- HfSnO4 [I41/amd]: DFT (r2SCAN) static dielectric constant 28
- strontium calcium cadmium telluride (SrCa4CdTe6) [C2/m, monoclinic]: DFT-PBEsol static dielectric constant 18
- Na2MgHgF6 [R3], +1% uniaxial strain along [1-100], other dimensions held: DFT (r2SCAN) static dielectric constant 6
- Mg2GaPN4 [Pmn21, orthorhombic]: DFT-PBEsol static dielectric constant 9
- lead cadmium sulfide (PbCd3S4) [Cm, monoclinic]: DFT-PBEsol static dielectric constant 15
- calcium palladium fluoride (CaPdF6) [Fm-3m, cubic], +3% equibiaxial strain in (111): DFT-PBEsol static dielectric constant 5
- copper gallium scandium sulfide (Cu2GaScS4) [I-42m, tetragonal], in the Cu2GaAlS4 lattice: DFT (r2SCAN) static dielectric constant 10
- SrGa2O4 [Fd-3m]: r2SCAN+D4 static dielectric constant 12; vs measured: SrGa2O4 (phase not stated): static permittivity 9.2 (ceramic, at microwave frequency, sintered at 1275 C)
- RbIrS2 [R-3m], on the lattice of KIrS2: DFT-PBEsol static dielectric constant 11
- Tl3VSe2S2 [Fmm2, orthorhombic]: DFT-PBEsol (remark: doubtful) static dielectric constant 23
- Cs4RbAgO2Te [P4/mmm, tetragonal]: DFT-PBEsol (remark: doubtful) static dielectric constant 11
- francium potassium chloride (FrKCl2) [R-3m, rhombohedral]: DFT (r2SCAN) static dielectric constant 5